Computed values

Task: estimate the transition-state theory on RPBE with r2SCAN+rVV10's prefactor result for an isolated Co adatom on Cu(111) under 1.5% biaxial compressive strain (remark: not checked against measurements; only a scale, as the barrier is under 3 kT).
Answer: hop frequency per pathway in the easiest direction at 25 °C 5e+11 s⁻¹, hop frequency per pathway in the easiest direction at 100 °C 6.6e+11 s⁻¹, hop frequency per pathway in the easiest direction at 250 °C 9.1e+11 s⁻¹ and hop frequency per pathway in the easiest direction at 400 °C 1.1e+12 s⁻¹